When an isolated sheet of tetragonal Cu₂STe in P4mm (2 layers) is calculated with DFT-LDA (remark: doubtful), the E_vac − E_F is 6.2 eV.